* Co1 Cu2 I4 (I-42m, No. 121): DFT (r2SCAN) total magnetic moment per atom 0.00 μ_B/atom